DFT results

With PET-OMAD-S (machine-learned potential), we obtain for trigonal Sn$_{2}$GeSeTe$_{2}$ (P3m1, no. 156) (remark: without LO-TO splitting) a top zone-centre optical mode of 152 cm^-1. With PET-OMAD-S (machine-learned potential), we obtain for tetragonal Na$_{3}$K$_{2}$Cl$_{5}$ (I4/mmm, no. 139) (remark: without LO-TO splitting) a top zone-centre optical mode of 228 cm^-1. With MACE-MPA-0 (machine-learned potential), we obtain for BaSrRuO4 (I4mm) (remark: without LO-TO splitting) a top zone-centre optical mode of 526 cm^-1. Calculations on monoclinic Sn$_{3}$S$_{4}$Se$_{2}$ (C2/m, no. 12) with PET-MAD-S 1.6+D3(BJ) (machine-learned potential) (remark: without LO-TO splitting) yield a top zone-centre optical mode of 331 cm^-1. Calculations on rhombohedral Al$_{2}$InScN$_{4}$ (R$\bar{3}$m, no. 166) with PET-MAD-S 1.6+D3(BJ) (machine-learned potential) (remark: without LO-TO splitting) yield a top zone-centre optical mode of 757 cm^-1. Calculations on rhombohedral CdPbSeTe (R3m, no. 160) with PET-MAD-S 1.6 (machine-learned potential) (remark: without LO-TO splitting) yield a top zone-centre optical mode of 135 cm^-1. Calculations on rhombohedral BiMnSbTe$_{4}$ (R3m, no. 160) with PET-OMat-S+D3(BJ) (machine-learned potential) (remark: without LO-TO splitting) yield a top zone-centre optical mode of 166 cm^-1. With MACE-MPA-0 (machine-learned potential), we obtain for TaVC (P3m1) (remark: without LO-TO splitting) a top zone-centre optical mode of 537 cm^-1. With PET-OMat-S (machine-learned potential), we obtain for TaNbN2 (P-6m2) (remark: without LO-TO splitting) a top zone-centre optical mode of 635 cm^-1. With PET-MAD-S 1.6 (machine-learned potential), we obtain for trigonal Ca$_{2}$SbCl (P3m1, no. 156) (remark: without LO-TO splitting) a top zone-centre optical mode of 239 cm^-1. With DFT-PBE, we obtain for trigonal Cd$_{2}$AsCl (P3m1, no. 156) (remark: without LO-TO splitting) a top zone-centre optical mode of 199 cm^-1. Calculations on trigonal AlScYN$_{3}$ (P3m1, no. 156) with SevenNet-0 (machine-learned potential) (remark: without LO-TO splitting) yield a top zone-centre optical mode of 669 cm^-1. Calculations on NbWMo2 (Cmm2) with DFT-PBE (remark: without LO-TO splitting) yield a top zone-centre optical mode of 245 cm^-1. Calculations on orthorhombic SnNiAg$_{2}$ (Pmn2$_{1}$, no. 31) with SevenNet-l3i5 (machine-learned potential) (remark: without LO-TO splitting) yield a top zone-centre optical mode of 175 cm^-1. Calculations on Sb4SeTe5 (P2/m) with MACE-MPA-0+D3(BJ) (machine-learned potential) (remark: without LO-TO splitting) yield a top zone-centre optical mode of 177 cm^-1. With PET-OMat-S+D3(BJ) (machine-learned potential), we obtain for monoclinic Mo$_{2}$S$_{2}$SeTe (Cm, no. 8) (remark: without LO-TO splitting) a top zone-centre optical mode of 432 cm^-1.